First-principles data

According to r2SCAN meta-GGA, Nb10ZnAl4 (No. 10) has a ΔH_f of -0.30 eV/atom. According to r2SCAN meta-GGA, Y2Os3BeSi4 (No. 115) has a mean atomic volume of 16.3 Å^3/atom. At the r2SCAN meta-GGA level, Th2CAs (No. 166) shows a mass per unit volume of 9.90 g/cm3, a decomposition energy ΔE_d (compound minus competing phases) of 6 meV/atom, a cohesion energy of 6.60 eV/atom and a D(E_F) of 0.45 per eV per atom. At the r2SCAN meta-GGA level, the (111) surface of ScWB3 (Cmcm) shows a surface energy σ of 2.73 J/m2. According to r2SCAN meta-GGA, CuTa2O6 (No. 1) has a mass per unit volume of 7.95 g/cm3, a decomposition energy ΔE_d (compound minus competing phases) of 59 meV/atom and a cohesion energy of 6.58 eV/atom. At the r2SCAN+rVV10 level, TiFeIrGa (F-43m) shows a ΔH_f of -0.61 eV/atom. According to r2SCAN meta-GGA, a (110)-oriented Be11Al2Si11P24 surface (No. 5) (remark: may be polar) has a surface energy σ of 1.47 J/m2. According to r2SCAN meta-GGA, Hg2GeO4 (No. 70) has a shear modulus G of 21 GPa and a Young's modulus (Y) of 58 GPa. According to r2SCANh, Ge23MoN32 (R-3m) has a ΔH_f of -0.05 eV/atom. According to r2SCAN meta-GGA, Zn2Be3Si5N10 (No. 82) has a high-frequency dielectric constant ε_∞ (r2SCAN) of 4.55. At the r2SCAN meta-GGA level, NaSm63 (No. 225) (non-spin-polarized) shows a mass per unit volume of 7.26 g/cm3 and a D(E_F) of 1.233 per eV per atom. According to r2SCAN meta-GGA, a (110)-oriented CaEu2Zn surface (No. 123) has a workfunction of 2.83 eV. At the r2SCAN meta-GGA level, the V(O)^0 defect in HfAs2O7 (No. 14) (oxygen-rich environment) shows a formation energy of 2.44 eV. According to r2SCAN meta-GGA, Ta3Re2 (I4/mmm) has a ΔH_f of -0.46 eV/atom. According to r2SCAN meta-GGA, FeNiPt (No. 65) has a maximum local magnetic moment of 3.32 μB, a saturation magnetization of 1.35 T, an absolute spin polarisation at the Fermi level of 68 % and an energy of the lowest non-ferromagnetic order relative to the ferromagnetic state of 64 meV per magnetic atom. At the r2SCAN meta-GGA level, Ag2AuSc2GaO6 (No. 164) shows a mean atomic volume of 13.2 Å^3/atom. At the r2SCAN meta-GGA level, Sr2TiGeO6 (Fm-3m) shows a mass per unit volume of 5.69 g/cm3, a decomposition energy ΔE_d (compound minus competing phases) of 9 meV/atom and a cohesion energy of 5.90 eV/atom. According to r2SCAN meta-GGA, Mg3Zr9O2 (P321) has a mean atomic volume of 20.4 Å^3/atom. According to r2SCAN meta-GGA, a (11-24)-oriented TiBeGe surface (No. 194) has a surface energy σ of 1.76 J/m2. According to HSE06 hybrid DFT, Pr3RhTe4 (No. 145) (remark: 4f levels left out) has a calculated minimum direct band gap of 1.29 eV and a calculated band-gap energy (incl. SOC) of 1.17 eV. At the HSE06 hybrid DFT level, RbTaMoSe4 (No. 25) shows a calculated band gap E_g of 1.53 eV. According to r2SCAN+rVV10, Ca3Pr4C2Br10 (No. 12) (remark: 4f moments left out) has a magnetic moment of 0.00 μB per atom. At the r2SCAN+rVV10 level, Bi2O2(TeO3) (Aem2) shows a ΔH_f of -1.33 eV/atom. According to HSE06 hybrid DFT, Zr2N2Se (P-3m1) has a calculated minimum direct band gap of 2.48 eV, a calculated band-gap energy (incl. SOC) of 0.97 eV, a mass per unit volume of 6.34 g/cm3 and a decomposition energy ΔE_d (compound minus competing phases) of 15 meV/atom. At the r2SCAN meta-GGA level, a (10-13)-oriented K2Br surface (No. 194) shows a workfunction of 2.17 eV. According to r2SCAN+rVV10, Sn3O4F4 (No. 14) has a ΔH_f of -2.21 eV/atom. According to r2SCAN+rVV10, AgReTe4 (No. 14) has a shear modulus G of 42 GPa and a Young's modulus (Y) of 108 GPa. According to r2SCAN+rVV10, a (10-14)-oriented ordered Ba0.5Sr0.5Te surface (No. 166) has an ionisation energy I at the semilocal level of 4.63 eV and a depth of the conduction band minimum below the vacuum level in semilocal DFT of 2.69 eV. At the HSE06 hybrid DFT level, RbTl3V2O7 (No. 164) shows a calculated band gap E_g of 3.28 eV. According to r2SCAN meta-GGA, a (001)-oriented CoPt surface (No. 63) has a surface energy σ of 1.97 J/m2. According to r2SCAN+D4, Hf2ZrSe6 (No. 162) has a mean atomic volume of 25.8 Å^3/atom. At the GGA-PBEsol level, Re5RuAl7 (P4/nmm) shows a minimum plasma frequency over all directions of 0.22 eV, a highest Drude plasma frequency along any direction of 1.64 eV, an ω_p (E ∥ a) of 1.64 eV, a Drude plasma frequency for E ∥ b of 1.64 eV, a plasma frequency ω_p along c of 0.22 eV and a root mean square Fermi velocity of 2.84 10⁵ m/s.